Crystal	Symmetry	Theory	Calculated band gap [eV]
W$_{5}$AlN$_{6}$	P3m1	HSE	0.00